DFT results

rev-vdW-DF2 run on RhF on Zn/Rh(111) at an Zn precoverage of 11.9 atoms/nm², 1.01 nm² cell finished: shortest adsorbate-to-substrate Rh–Zn bond distance = 2.58 Å, minimum Rh-Rh bond length between adsorbate and surface = 2.65 Å, shortest adsorbate-to-substrate F–Zn bond distance = 1.97 Å, length of the Rh–F bond in the adsorbed state = 2.16 Å